Computed values

* MgAl2Se4 (space group R-3m, #166): r²SCAN+rVV10, with polar phonons by Feynman's polaron phonon-renormalised electron mass (Fröhlich polaron) 0.224 mₑ
* Zr3Os (space group Fm-3m, #225): DFT (PBE) magnetic moment per atom 0.0 μ_B/atom
* Tc3C (space group R-3m): DFT-LDA TD-DFT optical penetration depth δp at λ = 30.4 nm 12.8 nm, TD-DFT optical penetration depth δp at λ = 58.4 nm 4.5 nm, TD-DFT reflectivity R at λ = 30.4 nm 0.91 %, TD-DFT reflectivity R at λ = 58.4 nm 38.2 %
* TaWAl6 (space group P4/mmm, #123): DFT-LDA magnetic moment per atom 0.0 μ_B/atom
* NaBiO2 (space group C2/c): HSE06 hybrid DFT calculated Eg^dir 2.00 eV
* La2SiBr2 (space group C2/m): r²SCAN+rVV10 ΔHf -1.6 eV atom⁻¹
* SrNbO3 (space group I4/mcm, #140): PBEsol, fully quasi-harmonic full-QHA αV/3 at room temperature (PBEsol) 9.8 ppm/°C
* YTe2 (space group P4/nmm, #129): DFT (PBEsol) intrinsic (phonon-limited) resistivity along the easy transport direction at room temperature 19.80 μΩ·cm, electrical resistivity anisotropy ratio (max/min) 25.69, resistivity due to phonon scattering at 77 K, calculated with Ziman's formula 6.23 μΩ·cm, temperature coefficient of the phonon-limited resistivity at room temperature 0.343 % per K, Drude scattering time τ at room temperature 6.9 fs, PBEsol plasma energy 4.95 eV
* chalcopyrite CuGaTe2 (space group I-42d): r²SCAN+rVV10 magnetic moment per atom 0.0 μ_B/atom
* SrTa2N4 (space group P2/c, #13): r²SCAN+rVV10 average volume per atom 15 Å3/atom
* Y2PdAu (space group Fm-3m, #225): DFT (PBE) crystal density 8.83 g/cm3, energy relative to competing phases 40 meV per atom, cohesive energy 4.65 eV atom⁻¹, N(EF) 0.74 per eV per atom
* CdTl6Sb (space group Fm-3m, #225): r2SCAN meta-GGA magnetic moment per atom 0.0 μ_B/atom
* perovskite KNiF3 (space group Pm-3m): harmonic phonons (r²SCAN+U, with PBE+U's Born charges) lowest ω_opt(Γ) (r2SCAN+U, < 0 if imaginary) 139 cm⁻¹, highest Γ-point phonon frequency without LO-TO splitting (r2SCAN+U) 446 cm⁻¹, minimum phonon frequency over cell-doubling q-points calculated with r2SCAN+U (negative values indicate imaginary modes) 79 cm⁻¹, r2SCAN+U most negative phonon frequency (0 if no imaginary modes) 0 cm⁻¹, highest lattice vibrational frequency from r2SCAN with a Hubbard U correction 542 cm⁻¹, average phonon frequency (r2SCAN+U) 236 cm⁻¹ [observed: highest zone-centre phonon = 446 cm⁻¹ (cubic perovskite, infrared-active stretching mode, infrared spectroscopy)]
* LiCu3Zn2 (space group P-3m1, #164): r2SCAN meta-GGA average volume per atom 12 Å3/atom
* CsRbPb2Br6 (space group I-42m, #121): r²SCAN+rVV10 ΔHf -1.4 eV atom⁻¹
* InSeI (space group Pnma): an optimally tuned hybrid with spin-orbit coupling calculated band-gap energy 2.1 eV